First-principles data

[BEEF-vdW] Ga3Cu4PtY2 [P-4m2], zirconium at the yttrium position, 1 out of 8 (remark: doubtful: it includes the strain energy of another functional's geometry): substitution energy = 0.92 eV
[PBEsol] CdHg2Zn2Se5 [I-4m2], (100) surface, 6.3 Å film: calculated smallest valence-to-conduction band gap at the same k-point = 1.052 eV
[r2SCAN] ZnB2C8N8, neutral carbon vacancy (site 1 of 2) in a sheet, supercell of 19 atoms (remark: doubtful): ionization potential = 9.53 eV
[r2SCAN] CaSbO4(110) [P-1], 11.4 Å thick film: ionization potential = 6.49 eV
[mBEEF] In7GaP3As5 [P1], neutral As-on-In antisite (site 6 of 7), 32-atom cell, from the pure elements (remark: doubtful: it includes the strain energy of another functional's geometry): E_form = 2.05 eV
[rVV10] GeSbF5 [P1]: calculated widest gap in the density of states around E_F = 4.339 eV, calculated HOMO-LUMO energy gap ΔE_HL = 4.339 eV
[PET-OMat-S (machine-learned potential)] AuPd2Zr2 [Cmcm]: K_0 = 134 GPa
[WC] AuRuTa(110) [I4mm], 7.0 Å thick film (remark: doubtful: it includes the strain energy of another functional's geometry): surface energy per unit area = 2.04 J m-2
[TM] Ta2AlC MAX phase [P63/mmc], Be substituting for Al, 12.5% Be: electronic density of states near the Fermi level (within about 0.4 eV) = 0.306 states/eV per atom
[AM05] SrMoF6 [I4/m], (110) surface, 8.7 Å film (remark: doubtful: it includes the strain energy of another functional's geometry): surface energy per unit area = 0.25 J m-2
[PBEsol] Sn3Ni [P6_3/m]: mean atomic volume = 21.3 Å3/atom
[HSE06] Pb2Tl2Se3(110) [C2/m], 12.4 Å thick film: calculated band gap = 1.54 eV
[PET-OMAD-S (machine-learned potential)] Al4RhYGe2 [R-3m]: C44 = 55.57 GPa, ν_H = 0.265, aggregate compressional wave velocity V_P = 5.618 km/s, transverse acoustic velocity v_T in polycrystalline form = 3.177 km/s, Debye temperature from elastic wave velocities = 395.5 K
[r²SCAN+rVV10] Hf5Te4 [I4/m]: electronic density of states near the Fermi level (within about 0.4 eV) = 0.550 states/eV per atom
[mBEEF] InPt2Ca(10-10) [P6_3/mmc], 7.9 Å thick film (remark: doubtful: it includes the strain energy of another functional's geometry): surface energy per unit area = 1.21 J m-2
[r2SCAN] HfZr3N2 [Amm2], (010) surface, 11.4 Å film: surface energy per unit area = 2.22 J m-2